Simulation summary

tetragonal Ce$_{2}$Ir$_{3}$PdSi$_{4}$ (space group P-4m2); HSE (remark: doubtful); formation energy: -1.27 eV/atom
Au2AgSn (space group R3m); GGA-PBEsol; formation energy: 0.00 eV/atom
monoclinic NbIr (space group P2/m); SCAN; formation energy: -0.66 eV/atom
monoclinic Nb$_{3}$VMoC$_{5}$ (space group Cm); HSE; formation energy: -0.46 eV/atom
rhombohedral Sr$_{2}$CoGe (space group R3m); HSE; formation energy: -0.02 eV/atom
Au4AgGa (space group Cmmm); GGA-PBEsol; formation energy: -0.07 eV/atom
paramelaconite (Cu$_{4}$O$_{3}$); HSE (remark: doubtful: it includes the strain energy of another functional's geometry); formation energy: -0.64 eV/atom
Rb2Si3Te5 (space group C2/m); r2SCAN+SOC (remark: doubtful: it includes the strain energy of another functional's geometry); formation energy: -0.33 eV/atom
triclinic C$_{10}$H$_{34}$N$_{4}$Li$_{2}$O$_{22}$P$_{4}$ (space group P-1); r2SCAN+D3(BJ); formation energy: -1.00 eV/atom
monoclinic Co$_{4}$CuPt$_{3}$ (space group Cm); r²SCAN (remark: doubtful: it includes the strain energy of another functional's geometry); formation energy: -0.06 eV/atom
CoNiAs (space group F-43m); RPA@r2SCAN; formation energy: -0.11 eV/atom
monoclinic In$_{4}$GaN$_{2}$As$_{3}$ (space group Cm); r²SCAN; formation energy: -0.13 eV/atom
rhombohedral BaRa$_{2}$In$_{3}$Si$_{3}$H$_{3}$ (space group R3); LAK (remark: doubtful: it includes the strain energy of another functional's geometry); formation energy: -0.37 eV/atom
VRe3Te8 (space group R-3m); r2SCAN+rVV10 (remark: doubtful: it includes the strain energy of another functional's geometry); formation energy: 0.10 eV/atom
monoclinic Pd$_{3}$In$_{4}$ (space group C2/m); MS-B86bl (remark: doubtful: it includes the strain energy of another functional's geometry); formation energy: -0.44 eV/atom
trigonal Zr$_{3}$S$_{2}$Se$_{2}$Te$_{2}$ (space group P3m1); r2SCAN+D3(BJ); formation energy: -1.49 eV/atom
trigonal VMo$_{5}$N$_{3}$ (space group P3m1); HSE; formation energy: -0.32 eV/atom
SnTa2Te5Se (space group Cm); HSE (remark: doubtful: it includes the strain energy of another functional's geometry); formation energy: -0.38 eV/atom
tetragonal ordered Cd$_{0.2}$Hg$_{0.8}$Te (space group I-4); LDA (remark: doubtful: it includes the strain energy of another functional's geometry); formation energy: -0.14 eV/atom
monoclinic Li$_{3}$NiH$_{6}$ (space group C2/m); GGA-PBEsol (remark: doubtful: it relaxed to a cell whose proportions differ from the given one's by over 8%); formation energy: -0.27 eV/atom
rhombohedral BeZn$_{3}$Te$_{3}$S (space group R3m); TPSS (remark: doubtful: it includes the strain energy of another functional's geometry); formation energy: -0.45 eV/atom
rhombohedral InCuSe (space group R-3m); HSE (remark: doubtful: it includes the strain energy of another functional's geometry); formation energy: -0.06 eV/atom
monoclinic Ba$_{2}$CN$_{2}$Cl$_{2}$ (space group C2/m); MACE-MPA-0 (machine-learned potential); formation energy: -1.68 eV/atom
orthorhombic W$_{2}$Nb$_{3}$Ni (space group Pmmm); optB88-vdW (remark: doubtful: it includes the strain energy of another functional's geometry); formation energy: 0.25 eV/atom
orthorhombic Si$_{4}$CSn$_{3}$ (space group Pmm2); SCAN (remark: doubtful: it includes the strain energy of another functional's geometry); formation energy: 0.43 eV/atom
trigonal Ta$_{4}$Mo$_{2}$C$_{3}$ (space group P3m1); HSE (remark: doubtful: it includes the strain energy of another functional's geometry); formation energy: -0.57 eV/atom
Ti3Rh6Fe2Ni (space group C2/m); r²SCAN (remark: doubtful); formation energy: -0.59 eV/atom
hexagonal TaNb$_{2}$WS$_{8}$ (space group P-6m2); HSE (remark: doubtful: it includes the strain energy of another functional's geometry); formation energy: -1.06 eV/atom
monoclinic CI$_{3}$F$_{3}$Si (space group C2/m); SevenNet-l3i5+D3(BJ) (machine-learned potential); formation energy: -1.14 eV/atom
rhombohedral Sr$_{2}$AuP (space group R3m); HSE; formation energy: -0.91 eV/atom
PdAu2Sn4 (space group R-3m); optB88-vdW (remark: doubtful: it includes the strain energy of another functional's geometry); formation energy: -0.21 eV/atom
tetragonal WRu$_{8}$ (space group I4/mmm); LDA (remark: doubtful: it includes the strain energy of another functional's geometry); formation energy: 0.10 eV/atom